Calculated properties

Calculations on molybdenum oxide (MoO3) (R3) with PBEsol with ACBN0's U's yield a mean Hubbard parameter U for the p states of the most electronegative anion (ACBN0) of 7.8 eV.